Task: estimate the r2SCAN+rVV10 result for the reaction Si-O + CH3OH → Si-OCH3 + H-O of one molecule with one Si-O bond in non-crystalline HfSiO4 (a single Si–O bond of 1.62 Å picked for a low-lying TS, where the attacked Si has 4 O neighbours and the leaving O has 1 Si and 2 Hf, inclined at 93° and 171° to the bond, in the reacted structure) (remark: a learned potential made the glass; other bonds change too; the attacked bond doesn't fully break).
Answer: distance between the attacked Si and the leaving O 1.74 Å, Si–O distance (attacked atom to the molecule's O) 1.94 Å, O(molecule)–H(transferred) distance 3.44 Å and d(O_leaving–H_transferred) 0.99 Å

Task: estimate the r2SCAN+rVV10 result for the reaction Si-O + H2O → Si-OH + H-O of one molecule with one Si-O bond in non-crystalline TiSi2O6 (transition state for attack on a representative 1.61 Å Si–O bond, attacked Si coordinated by 4 O, leaving O by 2 Si at 134° to that bond) (remark: a learned potential made the glass; other bonds change too; the attacked bond doesn't fully break).
Answer: distance between the attacked Si and the leaving O 1.81 Å, Si–O distance (attacked atom to the molecule's O) 2.05 Å, O(molecule)–H(transferred) distance 2.01 Å and d(O_leaving–H_transferred) 1.00 Å

Q: What does r2SCAN+rVV10 give for the reaction Si-O + HBr → Si-Br + H-O of one molecule with one Si-O bond in fluorosilicate glass (SiOF) with 7 atomic percent fluorine (model composition Si36F8O68) (at one 1.59 Å bond picked as typical, with the attacked Si bonded to 1 F and 3 O, and the leaving O to 2 Si at an angle of 153° to the bond, with the molecule beside it, before it reacts) (remark: the glass is a bond-switching model)?
A: The distance between the attacked Si and the leaving O is 1.60 Å, the Si–Br distance (attacked atom to the molecule's Br) is 3.97 Å, the Br(molecule)–H(transferred) distance is 1.43 Å and the d(O_leaving–H_transferred) is 3.03 Å.

Task: estimate the r2SCAN+rVV10 result for the reaction Si-O + CH3OH → Si-OCH3 + H-O of one molecule with one Si-O bond in hybrid organosilica glass (SiCOH) with CH2 substituted for one in four bridging oxygens (simulation cell Si32C16O48H32) (pre-reaction complex at one representative 1.62 Å Si–O bond, attacked Si coordinated by 3 O and 1 C, leaving O by 2 Si, Si–O–Si angle 133°) (remark: the glass is a bond-switching model).
Answer: distance between the attacked Si and the leaving O 1.62 Å, Si–O distance (attacked atom to the molecule's O) 5.74 Å, O(molecule)–H(transferred) distance 0.97 Å and d(O_leaving–H_transferred) 5.26 Å

Task: estimate the r2SCAN+rVV10 result for the reaction Si-O + HCl → Si-Cl + H-O of one molecule with one Si-O bond in non-crystalline Al2SiO5 (a single Si–O bond of 1.57 Å picked for a low-lying TS, where the attacked Si has 4 O neighbours and the leaving O has 1 Si and 1 Al, inclined at 134° to the bond, in the reacted structure) (remark: a learned potential made the glass; other bonds change too; the attacked bond doesn't fully break).
Answer: distance between the attacked Si and the leaving O 1.74 Å, Si–Cl distance (attacked atom to the molecule's Cl) 2.22 Å, Cl(molecule)–H(transferred) distance 3.58 Å and d(O_leaving–H_transferred) 1.00 Å

Task: estimate the r2SCAN+rVV10 result for the reaction Si-O + HCl → Si-Cl + H-O of one molecule with one Si-O bond in borophosphosilicate glass with a 3:2:14 molar ratio of boron to phosphorus to silicon (model composition Si28B6P4O75) (pre-reaction complex at a representative 1.61 Å Si–O bond, attacked Si coordinated by 4 O, leaving O by 2 Si at 150° to that bond) (remark: the glass is a bond-switching model).
Answer: distance between the attacked Si and the leaving O 1.61 Å, Si–Cl distance (attacked atom to the molecule's Cl) 4.23 Å, Cl(molecule)–H(transferred) distance 1.29 Å and d(O_leaving–H_transferred) 3.23 Å

Q: What does r2SCAN+rVV10 give for the reaction Si-O + CH3OH → Si-OCH3 + H-O of one molecule with one Si-O bond in porous organosilicate glass (SiCOH) with two methyl groups to three Si (modelled as Si27C18O45H54) (at one 1.62 Å bond picked as typical, with the attacked Si bonded to 3 O and 1 C, and the leaving O to 2 Si at an angle of 139° to the bond, in the product) (remark: the glass is a bond-switching model)?
A: The distance between the attacked Si and the leaving O is 3.58 Å, the Si–O distance (attacked atom to the molecule's O) is 1.64 Å, the O(molecule)–H(transferred) distance is 2.65 Å and the d(O_leaving–H_transferred) is 0.97 Å.

Task: estimate the r2SCAN+rVV10 result for the reaction Si-O + NH3 → Si-NH2 + H-O of one molecule with one Si-O bond in non-crystalline CaMgSi2O6 (TS, typical Si–O bond of 1.68 Å, attacked Si: 4 O, leaving O: 2 Si, 1 Mg at 96°, 126° to the bond) (remark: a learned potential made the glass; other bonds change too).
Answer: distance between the attacked Si and the leaving O 2.88 Å, Si–N distance (attacked atom to the molecule's N) 1.76 Å, N(molecule)–H(transferred) distance 1.29 Å and d(O_leaving–H_transferred) 1.17 Å

Q: What does r2SCAN+rVV10 give for the reaction Si-O + H2 → Si-H + H-O of one molecule with one Si-O bond in densified a-SiO2 (reacted configuration for one typical 1.63 Å bond, starting first shell of attacked Si: 4 O, of departing O: 2 Si, starting angle at O 131°) (remark: the glass is a bond-switching model)?
A: The distance between the attacked Si and the leaving O is 2.92 Å, the interatomic distance from the attacked Si center to the attacking H of the reacting molecule is 1.46 Å, the H–H separation between the attacking and transferring atoms of the molecule is 2.20 Å and the d(O_leaving–H_transferred) is 0.97 Å.

Q: What does r2SCAN+rVV10 give for the reaction Si-OH + HBr → Si-Br + H2O of one molecule with one Si-OH bond in amorphous SiO2 with one OH group to six Si (modelled as Si36O75H6) (at one 1.62 Å bond picked for a low product, with the attacked Si bonded to 4 O, and the leaving O to 1 H and 1 Si at an angle of 118° to the bond, with the molecule beside it, before it reacts) (remark: the glass is a bond-switching model)?
A: The distance between the attacked Si and the leaving O is 1.63 Å, the Si–Br distance (attacked atom to the molecule's Br) is 4.81 Å, the Br(molecule)–H(transferred) distance is 1.44 Å and the d(O_leaving–H_transferred) is 1.93 Å.

Q: What does r2SCAN+rVV10 give for the reaction Si-O + CH3OH → Si-OCH3 + H-O of one molecule with one Si-O bond in organosilicate glass (SiCOH) with one methyl group to each Si (modelled as Si22C22O33H66) (at one 1.63 Å bond picked as typical, with the attacked Si bonded to 3 O and 1 C, and the leaving O to 2 Si at an angle of 148° to the bond, with the molecule beside it, before it reacts) (remark: the glass is a bond-switching model)?
A: The distance between the attacked Si and the leaving O is 1.62 Å, the Si–O distance (attacked atom to the molecule's O) is 3.75 Å, the O(molecule)–H(transferred) distance is 0.97 Å and the d(O_leaving–H_transferred) is 3.81 Å.

Task: estimate the r2SCAN+rVV10 result for the reaction Si-O + HBr → Si-Br + H-O of one molecule with one Si-O bond in non-crystalline La2Si2O7 (product state, one 1.7 Å Si–O bond chosen for a low-energy product, attacked Si bonded to 4 O, leaving O bonded to 2 Si at 140° to the reacting bond) (remark: a learned potential made the glass; other bonds change too; the molecule splits at another bond first).
Answer: distance between the attacked Si and the leaving O 3.63 Å, Si–Br distance (attacked atom to the molecule's Br) 2.45 Å, Br(molecule)–H(transferred) distance 3.12 Å and d(O_leaving–H_transferred) 1.00 Å

Task: estimate the r2SCAN+rVV10 result for the reaction Si-O + HCl → Si-Cl + H-O of one molecule with one Si-O bond in non-crystalline Hf2Si2O5N2 (transition structure for one 1.67 Å bond taken as typical, between an attacked Si with 2 O and 2 N nearest neighbours and a leaving O with 2 Si at 129° to the bond) (remark: a learned potential made the glass; other bonds change too; the highest of 2 saddles).
Answer: distance between the attacked Si and the leaving O 1.96 Å, Si–Cl distance (attacked atom to the molecule's Cl) 2.58 Å, Cl(molecule)–H(transferred) distance 2.08 Å and d(O_leaving–H_transferred) 0.99 Å

Task: estimate the r2SCAN+rVV10 result for the reaction Si-O + H2S → Si-SH + H-O of one molecule with one Si-O bond in phosphosilicate glass with one P to eight Si (modelled as Si32P4O74) (at one 1.61 Å bond picked as typical, with the attacked Si bonded to 4 O, and the leaving O to 2 Si at an angle of 158° to the bond, in the product) (remark: the glass is a bond-switching model).
Answer: distance between the attacked Si and the leaving O 3.49 Å, Si–S distance (attacked atom to the molecule's S) 2.09 Å, S(molecule)–H(transferred) distance 3.19 Å and d(O_leaving–H_transferred) 0.97 Å